According to DFT (PBEsol), SrPdRhGe2 in I-4m2 (on the lattice of CaPdRhGe2) has a phonon-limited basal-plane resistivity at 300 K of 30.40 micro-ohm cm, a c-axis electron-phonon resistivity at 300 K of 22.93 micro-ohm cm, a λep of 0.385 and an average distance an electron travels between collisions at 300 K of 5.799 nm.